Calculated properties

1. Ta2S3, (110) film, about 11 Å thick, with Mo for the outermost Ta: r²SCAN vacuum work function 3.60 eV
2. (10-11)-oriented IrRu4 surface (space group No. 166), thickness t = 9.2 Å: LDA vacuum work function 4.70 eV
3. (110)-oriented SnCuRhMg surface (space group No. 216), thickness t = 4.4 Å: HSE06 vacuum work function 3.67 eV
4. (11-20)-oriented hexagonal C40 titanium disilicide surface, thickness t = 3.9 Å: r²SCAN vacuum work function 3.79 eV; vs measured: TiSi2 (Fddd): work function = 3.95 eV
5. Au3Cu2Zn3 (space group P-62m), (10-10) surface, 6.0 Å film: r2SCAN+SOC vacuum work function 4.54 eV
6. (100)-oriented MoTi surface (space group No. 59), thickness t = 4.4 Å: r²SCAN vacuum work function 4.43 eV
7. (11-20)-oriented CoRu2 surface (space group No. 187), thickness t = 6.6 Å: PBEsol vacuum work function 4.56 eV
8. (110)-oriented Fe5Ta4Sc surface (space group No. 123), thickness t = 4.3 Å: HISS (remark: doubtful) vacuum work function 4.39 eV